orthorhombic La2RhSn4(1 1 0) surface (No. 38), 6.5 Å thin film; HSE12s; calculated energy band gap 0.0 eV
orthorhombic Ga2AsSb(1 0 0) surface (No. 31), 8.3 Å thin film; PBEsol; E_vac − E_VBM 4.8 eV
Ti3RuZn2, (101) film, about 9 Å thick ({310} on the underlying cubic axes); HSE06; calculated energy band gap 0.0 eV
orthorhombic Li5CrCl8 (No. 65), neutral Cr-on-Li antisite (Cr_{Li}) (site 2 of 2), cell size N_atoms = 28; LDA; calculated HOMO-LUMO gap 0.000 eV
ScIn3Ga2N6 (P3m1), neutral N vacancy (site 3 of 6), 36-atom cell, from the pure elements; PET-OMat-S (machine-learned potential); E_f 1.2 eV
melilite-type Sr2CuSi2O7, Li substituting for Cu (Li_{Cu}), 1/4 substitution; HSE06; calculated HOMO-LUMO gap 0.000 eV; total magnetization of the cell 4 μB; largest local spin magnetic moment μ_spin 0.898 μB
rhombohedral LaYBi2(11-20) surface (No. 166), 6.8 Å thin film; r²SCAN+SOC; γ_surf 1.0 J/m^2
tetragonal Ti5GaSi2 (No. 140), neutral Ga-on-Ti antisite (Ga_{Ti}) (11-fold site), supercell size: 32 atoms, reference: pure elements; optPBE-vdW (remark: doubtful: it includes the strain energy of another functional's geometry); E_f 1.1 eV